Compound; Symmetry; Functional; Energy of mixing ΔE_mix (reference states: MgCdHg₂Te₄ and MgCdZn₂Te₄, both in space group Pmm2) [meV atom⁻¹]
MgCdZnHgTe4; Aem2; PBEsol; -1.971